{"formula": "ordered Mg₀.₅Zn₀.₅O", "sg": "R3m", "case": "(0001) in-plane biaxial strain of +0.5%", "xc": "DFT-PBE", "volume [Å³ per atom]": 12.4}
{"formula": "ordered In₀.₅Ga₀.₂₅Al₀.₂₅Sb", "sg": "R3m", "xc": "DFT-PBE", "lowest optical phonon at the zone centre (negative if imaginary) [cm⁻¹]": 31.66}
{"formula": "ordered Sn₀.₃₁₂₅Ge₀.₆₈₇₅", "sg": "Pmm2", "case": "(010) in-plane biaxial strain of +0.75%", "xc": "DFT-PBEsol", "volume [Å³ per atom]": 26.7}
{"formula": "Co2Ni2Cu", "sg": "R-3m", "xc": "DFT-PBE", "magnetic moment [μB per atom]": 0.88}
{"formula": "ordered Cd₀.₂Zn₀.₈S", "sg": "P3m1", "case": "(0001) in-plane biaxial strain of +2%", "xc": "SevenNet-l3i5+D3(BJ) (machine-learned potential)", "volume [Å³ per atom]": 21.1}
{"formula": "Hf₂TiSiO₈", "sg": "I-4m2", "case": "+1.2% uniaxial strain parallel to [110]", "xc": "PET-OMat-S (machine-learned potential)", "energy relative to the unstrained cell [meV/atom]": 0.781, "uniaxial stress, positive in tension [GPa]": 1.774}
{"formula": "ordered ZnSe₀.₅Te₀.₅", "sg": "P-4m2", "xc": "DFT-PBEsol", "theoretical band gap [eV]": 0.91, "experiment": "ZnSe0.5Te0.5 (alloy, F-43m): band gap 2.12 eV"}
{"formula": "lithium bismuthate", "sg": "C2/c", "case": "in the LiNbO₃ lattice", "xc": "DFT (LDA)", "theoretical smallest direct gap [eV]": 1.411, "experiment": "unstrained LiBiO3 (Pccn): optical gap 1.63 eV (diffuse reflectance)"}
{"formula": "Si5Ge3", "sg": "P-43m", "case": "-2.4% biaxial strain in the (111) plane", "xc": "GLLB-SC", "electron effective mass [electron masses]": 0.31}
{"formula": "ordered Hf₀.₅Ti₀.₅O₂", "sg": "P2/c", "case": "+1% uniaxial strain parallel to [001]", "xc": "DFT-PBE", "remark": "doubtful: the differences between the cells may be largely numerical noise or rounding", "electron effective mass [electron masses]": 3.33}
{"formula": "lithium tantalate", "sg": "Cmcm", "xc": "DFT-PBEsol", "energy relative to the R3c structure [meV/atom]": 189.0}
{"formula": "Ni2Co5Pt3", "sg": "P3m1", "xc": "EAM (force field)", "shear modulus (Hill average) [GPa]": 58.25, "Young's modulus (Hill average) [GPa]": 158.5, "elastic constant C11 [GPa]": 263.3, "elastic constant C12 [GPa]": 164.8, "elastic constant C13 [GPa]": 137.7, "elastic constant C33 [GPa]": 293.5}
{"formula": "ordered Ta₀.₅Nb₀.₅As₀.₅P₀.₅", "sg": "Imm2", "case": "uniaxially strained by +3% along [100], zero transverse strain", "xc": "DFT-PBEsol", "mean distance to the nearest neighbour [Å]": 2.568, "shortest distance from P to its first shell of neighbours [Å]": 2.540, "longest distance from P to its first shell of neighbours [Å]": 2.579}
{"formula": "ZrTi₂CoSi₄", "sg": "Pmm2", "xc": "DFT-PBEsol", "formation energy [eV per atom]": -0.53}
{"formula": "Na₂InCl₃", "sg": "P-3m1", "xc": "PET-OMAD-S (machine-learned potential)", "remark": "without LO-TO splitting", "highest zone-center phonon [cm⁻¹]": 224}
{"formula": "ordered Si₀.₅Sn₀.₅", "sg": "Cm", "case": "(100) in-plane biaxial strain of +1%", "xc": "DFT-PBEsol", "lattice constant a [Å]": 13.98, "lattice constant b [Å]": 4.257, "lattice constant c [Å]": 7.412, "density [g/cm³]": 4.488, "mean distance to the nearest neighbour [Å]": 2.490, "shortest distance from Si to its first shell of neighbours [Å]": 2.358}
{"formula": "BaSr₂S₃", "sg": "P-3m1", "xc": "DFT-PBEsol", "remark": "without LO-TO splitting", "highest zone-center phonon [cm⁻¹]": 255}
{"formula": "Ag₂CuSn", "sg": "Pmn2₁", "xc": "PBE+D3", "density of states within about 0.2 eV of the Fermi level [states/eV per atom]": 0.274}
{"formula": "FeCo₂", "sg": "C2/m", "case": "uniaxially strained by +1.5% along [001], zero transverse strain", "xc": "DFT-PBEsol", "density of states within about 0.2 eV of the Fermi level [states/eV per atom]": 0.929, "spin polarisation near the Fermi level [%]": -55.31, "largest spin moment on one atom [μB]": 2.478, "energy relative to the unstrained cell [meV/atom]": 2.756, "uniaxial stress, positive in tension [GPa]": 5.521}
{"formula": "KCaZrBiO₆", "sg": "F-43m", "xc": "AM05", "formation energy [eV per atom]": -2.20}
{"formula": "ZrPtSi₂", "sg": "Pmc2₁", "case": "-1% uniaxial strain parallel to [010]", "xc": "DFT-PBE", "theoretical band gap [eV]": 0.00}
{"formula": "InVN₂Cl₂", "sg": "Cm", "case": "(100) in-plane biaxial strain of -1%", "xc": "PBE+D3(BJ)", "lattice constant a [Å]": 17.16, "lattice constant b [Å]": 3.294, "lattice constant c [Å]": 3.929, "density [g/cm³]": 3.958, "mean distance to the nearest neighbour [Å]": 2.061, "shortest distance from N to its first shell of neighbours [Å]": 1.646}
{"formula": "MgPb", "sg": "P4/mmm", "xc": "DFT (LDA)", "remark": "doubtful; without LO-TO splitting", "highest zone-center phonon [cm⁻¹]": 184}
{"formula": "Mn2OS", "sg": "P-6m2", "case": "at 10 GPa", "xc": "DFT-PBEsol", "density of states within about 0.2 eV of the Fermi level [states/eV per atom]": 0.611, "spin polarisation near the Fermi level [%]": -56.27, "largest spin moment on one atom [μB]": 2.197}